Calculated properties

When gaseous ReCp(CO)2(NH3) is calculated with PBE0-D3(BJ), the magnitude of the dipole moment is 6.32 D, the energy of the highest occupied molecular orbital is -5.43 eV, the calculated HOMO-LUMO energy gap is 4.40 eV, the E_ZPE is 371.8 kJ mol⁻¹, the standard absolute molar entropy, 298 K is 444 J/(mol K) and the strongest infrared absorption peak, harmonic wavenumber is 1969 cm-1. When an In atom (bonded to 5 O; 3.45 Å from the defect) at interstitial H (charge -1; as H on metal; nearest metals In at 1.8 Å, Ga at 2.4 Å, In at 2.6 Å, In at 3.2 Å and Zn at 3.4 Å) in a-InGaZnO (In:Ga:Zn = 2:1:1) is calculated with r2SCAN (remark: such values missed their lab check, which had only other elements; a learned potential made the glass; usually not the lowest form at this charge; includes a lasting rearrangement of the glass), the ¹¹⁵In nuclear quadrupole coupling constant (C_Q) is -139 MHz and the electric field gradient asymmetry parameter is 0.48. When an O atom (bonded to 3 Ga; 3.52 Å from the defect) at an O vacancy (charge +2; the missing O was bonded to 3 Ga; nearest metals Ga at 1.8 Å, Ga at 2.2 Å, Ga at 2.4 Å, Ga at 2.4 Å and Ga at 3.2 Å) in amorphous Ga2O3 is calculated with LAK on r²SCAN geometries (remark: such values missed their lab check; a learned potential made the glass; includes a lasting rearrangement of the glass), the ¹⁷O C_Q is 5.51 MHz. When interstitial N in rhombohedral YOF (R-3m) is calculated with r2SCAN (remark: the guest may have taken a host atom's site), the N–Y nearest-neighbour bond length for charge -3 is 2.18 Å. We ran ωB97M(2)//PBE0-D3(BJ) on the gas-phase reaction SnCl3(NHEt) → SnCl3(NH2) + C2H4 (remark: not checked against measurements) and found that its one-step enthalpic barrier at 298 K is 291.8 kJ mol⁻¹. When SiC(ads) on IrAl(110) with Al/Ir termination is calculated with rev-vdW-DF2, the net QTAIM charge on the adsorbate is -0.90 e, the change in work function due to adsorption of one adsorbate per 1.02 nm² is -0.08 eV and the largest harmonic frequency of the adsorbed species is 842 cm-1. We ran r²SCAN+rVV10 on pseudomorphic zirconium on a bare TiC (100) surface (2 ML) and found that its work function is 4.13 eV, its shortest bond from the contact layer to a substrate C atom is 2.32 Å, its unsigned Hirshfeld spin moment per atom in the outermost layer is 0.55 μB and its top-layer d-band center, εd − EF is 1.54 eV. We ran r2SCAN on an O atom (bonded to 1 In, 2 Ga and 1 Zn; 3.75 Å from the defect) at an O vacancy holding one H (charge -1; as H on metal; the missing O was bonded to 2 In and 1 Zn; nearest metals In at 2.0 Å, In at 2.1 Å, Zn at 2.7 Å, Zn at 3.5 Å and In at 3.6 Å) in amorphous InGaZnO4 of low density (5.53 g/cm³) (remark: such values missed their lab check; a learned potential made the glass; it may ionize in a larger cell; metals trap two of the electrons, and in HSE06 such forms are almost never as stable as charge +1) and found that its ¹⁷O C_Q is 4.70 MHz and its electric field gradient asymmetry parameter is 0.33.